Compound & Space group & Functional & Remark & Mean distance from the Bi site to its 3 nearest neighbours [Å] \\
\hline
monoclinic MnVBi2Br2 & Pm, #6 & DFT (PBEsol) & not the ground state & 2.842 \\